Calculated properties

Formula; Symmetry; System; Method; Result
stannite-type InZn2CuSe4; -; -; derived from HSE06, and from the study of doping limits (r2SCAN, against HSE06's band edges); width of the Fermi-level window between the doping limits 0.97 eV
InBi3Se6; R3m, No. 160; -; vdW-DF-cx; volume per atom 27.5 Å³ per atom
calciotantite (Ta4CaO11); -; -; r²SCAN; magnetic moment per atom 0.00 μB per atom
Sc3N2; C2/m, No. 12; (11-2) slab; r²SCAN; γ_surf 1.29 J/m^2